First-principles data

crystal	case	theory	remark	initial-state In 1s binding-energy shift (relative to its element's mean in the defect-free film) [eV]	initial-state In 1s binding-energy shift (relative to the same atom without the defect) [eV]
InGaZnO₄ (amorphous)	In atom (bonded to 5 O; to 6 O without the defect; 2.37 Å from the defect) at an O vacancy (charge +2; the missing O was bonded to 2 In and 2 Zn; nearest metals Zn at 2.2 Å, In at 2.3 Å, In at 2.4 Å, Zn at 2.5 Å and Zn at 3.4 Å)	r2SCAN	not checked against measurements; a learned potential made the glass; without the cell's charged background, about 0.2 eV higher per unit of positive charge; with the core hole its sign may differ	-0.04	0.54